Computed values

| Compound | Case | Theory | Remark | Result |
|---|---|---|---|---|
| CH3CH2CH2CH2 on the (101) face of Al/Cu-terminated θ-CuAl2 | - | rev-vdW-DF2 | - | nearest-neighbour C_ads–Al_surf distance 2.02 Å; longest C-C bond length in the adsorbate 1.53 Å |
| first transition state in the aqueous cleavage of the Si-O bond of Si(OH)3-OH by F⁻ | 1 further explicit water, etchant at 1 mol/L, associative path; at this point: Si-F forms | ωB97M-V/SMD//B3LYP-D4 | - | Wiberg index of the scissile Si–O bond to the leaving group 0.67; net atomic charge of the silicon centre from intrinsic atomic orbitals 1.92 e; IAO charge on the leaving O -0.94 e; Wiberg bond index of the forming Si–F bond 0.20 |
| uncoated GaN(10-10) substrate | ordered monolayer of the amine C18H39N (R-NH2 → RNH2*, R = octadecyl) | rev-vdW-DF2 | not checked against measurements; a small difference, which magnifies errors; at one density or more, protons moved, so the layer isn't quite the equation's product | differential reaction energy per molecule from 2.43 to 3.04 molecules/nm² (negative = favorable) -3.7 eV; differential reaction energy per molecule from 3.04 to 4.06 molecules/nm² (negative = favorable) -2.9 eV |
| F- and NH-terminated amorphous Si3N4 (4.3 and 4.3 per nm², respectively) | N atom (bonded to H and 2 C, and to Si of the surface; donating an H bond to N) of intact adsorbed HNMe2, coverage 0.86 per nm² | r²SCAN ΔSCF on r²SCAN+rVV10 geometries | its lab check passed, but had no case like this; one small patch, and a learned potential made the glass; the surface is metastable, as it has a lower form | binding energy Eb of the nitrogen 1s level with respect to the vacuum level of the surface without adsorbates (calibrated to one measured line) 405.65 eV; XPS chemical shift of N 1s from the substrate component 2.83 eV; initial-state term of ΔEB(N 1s) relative to the substrate line 2.20 eV; final-state (screening) contribution to the N 1s binding energy shift from the substrate line 0.63 eV |
| single O vacancy near where Al2O3 meets the In-terminated (001) face of InP | 0.7 Å into the amorphous Al2O3 from interface 2, the lower cation-terminated (001) face of InP against Al2O3, at a site bonded to 2 Al + 1 In | DFT (r2SCAN) | one site in one model; shallow levels aren't counted | q (E_VBM ≤ EF ≤ E_CBM, InP) 0.00 e |
| glassy TiSi2O6 | one Xe atom, at one cell's bottleneck, in a ring of 4 Ti, 4 Si and 8 O atoms, centred 1.49 Å from the nearest atom of the undisturbed glass, closest contact Xe to O 2.76 Å, at the transition state | r²SCAN+rVV10 | a learned potential made the glass; bonds of the glass change | net Bader charge of the xenon atom 0.14 e; maximum atomic displacement of the glass 1.47 Å; strain energy of the glass network 2.11 eV |
| (Ca, Si) co-doped layered hexagonal AlN with 16.7% Ca and 16.7% Si on the cation sites, layers held flat | clamped to the wurtzite phase's (0001) plane at +3% biaxial strain, one quasi-random Al32Ca8Si8N48 cell | DFT (PBEsol) | not checked against measurements | a 3.283 Å; c-axis lattice constant 4.407 Å |
| amorphous In2O3 | O atom (bonded to 4 In; 3.15 Å from the defect) at interstitial H (charge -1; as H on metal; nearest metals In at 1.7 Å, In at 3.1 Å, In at 3.1 Å, In at 3.2 Å and In at 3.5 Å) | DFT (r2SCAN) | not checked against measurements; a learned potential made the glass; usually not the lowest form at this charge; includes a lasting rearrangement of the glass; without the cell's charged background, about 0.2 eV higher per unit of positive charge; with the core hole its sign may differ | initial-state oxygen 1s core-electron binding energy minus its mean value in the film without defects 0.14 eV; defect-induced initial-state shift in the O 1s binding energy of the same atom -0.22 eV |
| gas-phase ligand exchange PtH(MeCp)(CH3)2 + AlH3 → PtH2(MeCp)(CH3) + AlH2(CH3) | - | r²SCAN-D4//ωB97X-D3(BJ) | not checked against measurements | enthalpy change at 298 K from the separated reactants to the singlet activated complex of step 1 of 2 14.0 kJ mol⁻¹ |
| A-type La2O3 | V_La–Hf_La center, charge -1, spin 1/2, about C1 symmetry, nucleus: La with 8 O at 2.38 to 2.89 Å, 2.79 Å from the atom with the most spin | PBEsol on HSE06 geometries | this charge is never the stable one; not fully relaxed; the isotropic part lacks core polarization | isotropic hyperfine constant a_iso of ¹³⁹La -15.1 MHz; axial component T of the ¹³⁹La A-tensor (A∥ = a_iso + 2T) -0.84 MHz |
| glassy Zr2Al2O7 | one Ne atom, at one cell's bottleneck, in a ring of 4 Al, 2 Zr and 6 O atoms, centred 1.69 Å from the nearest atom of the undisturbed glass, closest contact Ne to O 2.23 Å | r²SCAN on r²SCAN+rVV10 geometries | not checked against measurements; a learned potential made the glass; bonds of the glass change | permeation energy barrier ΔE_perm (top of the easiest pathway through the glass, with the free gas as zero) 2.64 eV; diffusion barrier (highest point on the lowest-barrier path through the glass, relative to the lowest-energy site) 1.65 eV |
| additional germanium atom in the amorphous Ta2O5 matrix | Fermi level at mid-gap | PBEsol on r²SCAN geometries | not checked against measurements; a learned potential made the glass | charge state with the lowest formation energy 4 e |